{"compound": "Ca2Pt3NiGe4", "space_group": "P-4m2, tetragonal", "system": "neutral missing germanium atom (site 2 of 3), 30 atoms/cell", "method": "DFT-PBEsol", "density of states N(E) averaged over approximately E_F ± 0.4 eV [states/eV per atom]": 0.550}
{"compound": "Zr5Ti5Ge6", "space_group": "Amm2, orthorhombic", "system": "arsenic-for-germanium substitution (site 1 of 4), sublattice concentration 1/12", "method": "DFT-PBEsol", "density of states N(E) averaged over approximately E_F ± 0.4 eV [states/eV per atom]": 0.643}
{"compound": "β-Po", "method": "DFT-r2SCAN", "density of states N(E) averaged over approximately E_F ± 0.4 eV [states/eV per atom]": 0.577}
{"compound": "Ba5Au2Ga", "space_group": "I4/mcm, tetragonal", "method": "DFT-HSE06", "density of states N(E) averaged over approximately E_F ± 0.4 eV [states/eV per atom]": 0.836}
{"compound": "Sc6IrTe2", "space_group": "P31m", "system": "Pb substituting for Ir, 1 in 6", "method": "HISS", "density of states N(E) averaged over approximately E_F ± 0.4 eV [states/eV per atom]": 0.666}
{"compound": "Ge2BiGaTe5", "space_group": "R3m, rhombohedral", "method": "rVV10", "density of states N(E) averaged over approximately E_F ± 0.4 eV [states/eV per atom]": 0.399, "Hill-averaged shear modulus G_H [GPa]": 6.25, "VRH Young's modulus [GPa]": 17.59, "elastic constant C11 [GPa]": 52.23, "elastic constant C12 [GPa]": 31.64, "elastic constant C13 [GPa]": 21.81}
{"compound": "Fe4PdNi7", "space_group": "P-1", "system": "neutral Ni vacancy (site 1 of 4), 24-atom cell", "method": "vdW-DF-cx", "density of states N(E) averaged over approximately E_F ± 0.4 eV [states/eV per atom]": 1.031, "degree of spin polarisation around E_F [%]": -57.96, "total magnetic moment per cell [μ_B]": 30.85, "maximum local spin moment [μ_B]": 2.826}
{"compound": "NbV2Ga2", "space_group": "C2/m", "system": "neutral Ga vacancy, 30-atom cell", "method": "DFT-PBEsol", "density of states N(E) averaged over approximately E_F ± 0.4 eV [states/eV per atom]": 0.777}
{"compound": "AgAl7", "space_group": "R-3m, rhombohedral", "system": "neutral interstitial hydrogen atom, 32 atoms/cell", "method": "DFT-r2SCAN", "density of states N(E) averaged over approximately E_F ± 0.4 eV [states/eV per atom]": 0.316}
{"compound": "Fe5Pt4Ni7", "space_group": "Pmmm", "system": "Al substituting for Fe (site 2 of 3), 10% Al", "method": "DFT-PBEsol", "density of states N(E) averaged over approximately E_F ± 0.4 eV [states/eV per atom]": 0.882, "degree of spin polarisation around E_F [%]": -46.38, "total magnetic moment per cell [μ_B]": 37.87, "maximum local spin moment [μ_B]": 3.039}
{"compound": "Hf3Si2", "space_group": "P4/mbm, tetragonal", "method": "AM05", "density of states N(E) averaged over approximately E_F ± 0.4 eV [states/eV per atom]": 0.666}
{"compound": "Pd5Cu7", "space_group": "C2/m, monoclinic", "system": "platinum-for-palladium substitution (next to 10 Cu and 2 Pd), 10% Pt doping", "method": "DFT-HSE06", "density of states N(E) averaged over approximately E_F ± 0.4 eV [states/eV per atom]": 0.252}